- amorphous InGaZnO4 quenched at 270 K/ps, O atom (bonded to 2 In and 2 Ga; to 2 In, 1 Ga and 1 Zn without the defect; 3.94 Å from the defect) at an O vacancy holding one H (charge -1; as H on metal; the missing O was bonded to 1 In, 1 Ga and 1 Zn; nearest metals Zn at 1.6 Å, In at 2.0 Å, Ga at 2.5 Å, Zn at 3.1 Å and Zn at 3.5 Å): r²SCAN (remark: such values missed their lab check; a learned potential made the glass; it may ionize in a larger cell; metals trap two of the electrons, and in HSE06 such forms are almost never as stable as charge +1; includes a lasting rearrangement of the glass) C_Q(¹⁷O) 1.30 MHz, η (EFG) 0.88